First-principles data

InGeSb (space group Pnma), start: r²SCAN by G0W0's levels and their symmetry (from r2SCAN, with HSE06's spin-orbit coupling) -> class margin from G₀W₀ quasiparticle energies 0.49 eV, E_inv (G0W0, negative for inverted bands) -0.60 eV
NaSrHgCdGeBi (space group P21/m), start: HSE06 by G₀W₀@HSE06 with spin-orbit coupling -> class margin from G₀W₀ quasiparticle energies 0.13 eV
tungsten silicide (space group Pnma), start: HSE06 by G₀W₀@HSE06 with spin-orbit coupling -> class margin from G₀W₀ quasiparticle energies 0.33 eV
CaSn₂As₂ (space group R3̄m), start: HSE06 by G₀W₀@HSE06 with spin-orbit coupling -> class margin from G₀W₀ quasiparticle energies 0.01 eV, E_inv (G0W0, negative for inverted bands) 0.01 eV